{"formula": "RhSi", "sg": "#62", "case": "I interstitial migration, at rest I takes a site of Si and pushes that atom out", "xc": "RPBE on rescaled r2SCAN geometries", "remark": "not checked against measurements; the lowest interstitial has a host atom off its site, which may take a high barrier to reach; the small cell strains the interstitial, raising its energy; the small cell strains the saddle, raising its energy; a lower path may have been missed", "classical migration barrier in the [010] direction (no zero-point correction) [eV]": 2.54, "migration energy Em along [010] including r2SCAN ZPE [eV]": 2.52}
{"formula": "MoN", "sg": "#62", "case": "O interstitial migration, at rest O takes a site of N and pushes that atom out", "xc": "PBEsol on rescaled r2SCAN geometries", "remark": "not checked against measurements; the lowest interstitial has a host atom off its site, which may take a high barrier to reach; in the undisturbed crystal it would dissolve less, bind to vacancies much more strongly and perhaps move faster; the small cell strains the saddle, raising its energy; one hop wasn't confirmed by a DFT saddle, so a barrier may be higher; a lower path may have been missed; reaching this path from the most stable site may cost more", "classical migration barrier in the [010] direction (no zero-point correction) [eV]": 2.62, "migration energy Em along [010] including r2SCAN ZPE [eV]": 2.63}
{"formula": "TiSi", "sg": "#62", "case": "P interstitial migration", "xc": "PBEsol on rescaled r2SCAN geometries", "remark": "not checked against measurements", "classical migration barrier in the [010] direction (no zero-point correction) [eV]": 1.54, "migration energy Em along [010] including r2SCAN ZPE [eV]": 1.54}
{"formula": "Ni₂Si", "sg": "#62", "case": "S interstitial migration", "xc": "r2SCAN", "remark": "not checked against measurements; the small cell strains the interstitial, raising its energy; the small cell strains the saddle, raising its energy; an unconverged hop may be higher", "classical migration barrier in the [010] direction (no zero-point correction) [eV]": 0.17, "ZPE-corrected diffusion barrier along [010] [eV]": 0.16}